Calculated properties

C₁₁H₁₂N₄S₂ (No. 2) / r2SCAN+rVV10 / mean net atomic charge of C from Bader analysis: 0.18 e / mean net atomic charge of H from Bader analysis: 0.10 e / mean net atomic charge of N from Bader analysis: -0.82 e / mean net atomic charge of S from Bader analysis: 0.04 e
RbGaTe2 (I4/mcm) / r2SCAN+rVV10 / mean net atomic charge of Rb from Bader analysis: 0.78 e / mean net atomic charge of Ga from Bader analysis: 0.72 e / mean net atomic charge of Te from Bader analysis: -0.75 e
Th2Cd3Pb3 (Pmmm) / DFT (r2SCAN) / mean net atomic charge of Th from Bader analysis: 1.48 e / mean net atomic charge of Cd from Bader analysis: -0.34 e / mean net atomic charge of Pb from Bader analysis: -0.65 e
calcium iodide (CaI₄) (No. 2) / r2SCAN+rVV10 / mean net atomic charge of Ca from Bader analysis: 1.53 e / mean net atomic charge of I from Bader analysis: -0.38 e
LaRh₂IrAl₄ intermetallic (No. 166) / DFT (r2SCAN) / mean net atomic charge of La from Bader analysis: 1.35 e / mean net atomic charge of Rh from Bader analysis: -2.40 e / mean net atomic charge of Ir from Bader analysis: -2.92 e / mean net atomic charge of Al from Bader analysis: 1.59 e
Ce₂Ru₂Pb intermetallic (No. 65) / DFT (r2SCAN) / mean net atomic charge of Ce from Bader analysis: 1.20 e / mean net atomic charge of Ru from Bader analysis: -0.93 e / mean net atomic charge of Pb from Bader analysis: -0.53 e
TlOsF6 (R-3m) / DFT (r2SCAN) / mean net atomic charge of Tl from Bader analysis: 0.95 e / mean net atomic charge of Os from Bader analysis: 2.74 e / mean net atomic charge of F from Bader analysis: -0.61 e
lead bismuth sulfide (PbBi₄S₇) (No. 8) / r2SCAN+rVV10 / mean net atomic charge of Pb from Bader analysis: 1.10 e / mean net atomic charge of Bi from Bader analysis: 1.38 e / mean net atomic charge of S from Bader analysis: -0.94 e
CsTlCeBr6 (P-31c) / r2SCAN+rVV10 / mean net atomic charge of Cs from Bader analysis: 0.87 e / mean net atomic charge of Tl from Bader analysis: 0.72 e / mean net atomic charge of Ce from Bader analysis: 2.05 e / mean net atomic charge of Br from Bader analysis: -0.61 e
copper nickel palladium oxide (CuNiPdO₄) (No. 74) / r2SCAN+U / mean net atomic charge of Cu from Bader analysis: 1.17 e / mean net atomic charge of Ni from Bader analysis: 1.35 e / mean net atomic charge of Pd from Bader analysis: 1.48 e / mean net atomic charge of O from Bader analysis: -1.00 e
sodium barium niobium selenide (NaBaNbSe₄) (No. 11) / r2SCAN+rVV10 / mean net atomic charge of Na from Bader analysis: 0.88 e / mean net atomic charge of Ba from Bader analysis: 1.49 e / mean net atomic charge of Nb from Bader analysis: 1.69 e / mean net atomic charge of Se from Bader analysis: -1.01 e
sodium protactinium oxide (Na₄PaO₅) (No. 87) / DFT (r2SCAN) / mean net atomic charge of Na from Bader analysis: 0.87 e / mean net atomic charge of Pa from Bader analysis: 2.86 e / mean net atomic charge of O from Bader analysis: -1.26 e
Hf₄Fe₃Ir intermetallic (No. 47) / DFT (r2SCAN) / mean net atomic charge of Hf from Bader analysis: 1.40 e / mean net atomic charge of Fe from Bader analysis: -1.17 e / mean net atomic charge of Ir from Bader analysis: -2.09 e
rubidium potassium cadmium bromide (RbK₂CdBr₅) (No. 140) / r2SCAN+rVV10 / mean net atomic charge of Rb from Bader analysis: 0.87 e / mean net atomic charge of K from Bader analysis: 0.85 e / mean net atomic charge of Cd from Bader analysis: 1.00 e / mean net atomic charge of Br from Bader analysis: -0.71 e
Sr₃Ca intermetallic (No. 123) / DFT (r2SCAN) / mean net atomic charge of Sr from Bader analysis: 0.31 e / mean net atomic charge of Ca from Bader analysis: -0.94 e
nickel indium arsenide (Ni₈In₂As) (No. 123) / DFT (r2SCAN) / mean net atomic charge of Ni from Bader analysis: -0.10 e / mean net atomic charge of In from Bader analysis: 0.53 e / mean net atomic charge of As from Bader analysis: -0.24 e